First-principles data

formula  case  functional  remark  result
reaction RuCp2* + O* → Ru(cyclo[CCHCHCHCH])(Cp)* + OH* on Ru(0001) precovered with 10.1 O per nm²  A = 1.59 nm²  harmonic transition-state theory on optB88-vdW//rev-vdW-DF2  the same calculation in rev-vdW-DF2 missed its lab check on clean surfaces' barriers; includes a transfer of charge that depends on the cell, and is probably overstated; may be too fast, as any rise to the separated fragments isn't counted  log10 of the forward rate constant in s⁻¹ (200 °C, per site at unit coverages) 0.2; log10 of the forward rate constant in s⁻¹ (300 °C, per site at unit coverages) 2.2; log10 of the forward rate constant in s⁻¹ (400 °C, per site at unit coverages) 3.6
reaction MoO(PhMe)* → Mo(PhMe)* + O* on Mo(110)  -  harmonic transition-state theory on rev-vdW-DF2  this method missed its lab check on barriers; the saddle has no imaginary mode on a rigid slab  log10 of the forward rate constant in s⁻¹ (200 °C) 4.5; log10 of the forward rate constant in s⁻¹ (300 °C) 6.0; log10 of the forward rate constant in s⁻¹ (400 °C) 7.1; log10 of the backward rate constant in s⁻¹ (300 °C, per site at unit coverages) 4.7
decomposition of surface-bound CHCHC to surface-bound CCHC and H on Rh(111) with 4.0 coadsorbed I atoms per nm²  A = 1.01 nm²  harmonic transition-state theory on r2SCAN+rVV10//rev-vdW-DF2  the same calculation in rev-vdW-DF2 missed its lab check on clean surfaces' barriers; the slab's lower magnetic state isn't used  log10 of the forward rate constant in s⁻¹ (200 °C) 5.6; log10 of the forward rate constant in s⁻¹ (300 °C) 6.9; log10 of the forward rate constant in s⁻¹ (400 °C) 7.8; log10 of the backward rate constant in s⁻¹ (300 °C, per site at unit coverages) 8.7